{"compound": "ordered GaSb₀.₈₇₅As₀.₁₂₅", "space_group": "F4̄3m", "method": "DFT (r2SCAN)", "highest phonon frequency at q = 0 for the cell used in the calculation [cm-1]": 225.4, "ΔE_mix vs. F4̄3m GaAs and F4̄3m GaSb [meV per atom]": 15.75}
{"compound": "In₃Ga₃Sb₂As₂P₂", "space_group": "Cm", "method": "DFT (r2SCAN)", "highest phonon frequency at q = 0 for the cell used in the calculation [cm-1]": 335.2, "ΔE_mix vs. Cm In₃Ga₃Sb₂P₄ and Cm In₃Ga₃Sb₂As₄ [meV per atom]": -2.515}
{"compound": "Sr₃MgO₄", "space_group": "Cmmm", "method": "DFT-PBEsol", "highest phonon frequency at q = 0 for the cell used in the calculation [cm-1]": 492.9}
{"compound": "ordered Ba₁.₅Sr₀.₅H₃Br", "space_group": "Cm", "method": "DFT (r2SCAN)", "highest phonon frequency at q = 0 for the cell used in the calculation [cm-1]": 998.1, "ΔE_mix vs. P3̄m1 Ba₂H₃Br and P3̄m1 Sr₂H₃Br [meV per atom]": 6.757}
{"compound": "ordered LiGeAs₀.₅P₀.₅", "space_group": "Pm", "method": "PET-OMat-S (machine-learned potential)", "highest phonon frequency at q = 0 for the cell used in the calculation [cm-1]": 340.8}
{"compound": "Y₂Au₂Te", "space_group": "Amm2", "method": "MACE-MPA-0 (machine-learned potential)", "highest phonon frequency at q = 0 for the cell used in the calculation [cm-1]": 170.2}
{"compound": "CdMg₂S₃", "space_group": "P3m1", "method": "DFT-PBEsol", "highest phonon frequency at q = 0 for the cell used in the calculation [cm-1]": 369.7}
{"compound": "GaB₃AsBi₃", "space_group": "Cm", "method": "DFT (r2SCAN)", "highest phonon frequency at q = 0 for the cell used in the calculation [cm-1]": 574.1, "ΔE_mix vs. I4̄2m Ga₄AsBi₃ and I4̄2m B₄AsBi₃ [meV per atom]": 87.86}